Within r2SCAN, As substituting for Ge in LaRu3GeSi (P-6c2) (16.7% As) is found to have a density of states within about 0.4 eV of the Fermi level of 0.749 states/eV per atom.
In replacing Sn (site 1 of 2) in epsilon-AuSn2 (1 in every 16 substituted) was studied in PBE, where its density of states within about 0.4 eV of the Fermi level equals 0.405 states/eV per atom.
MnP-type nickel monosilicide was studied in r2SCAN, where its density of states within about 0.2 eV of the Fermi level equals 0.241 states/eV per atom.
Within revPBE, the (010) surface of GaAl2Bi3 (Imm2) (13.5 Å film) is found to have a calculated band gap of 0.21 eV.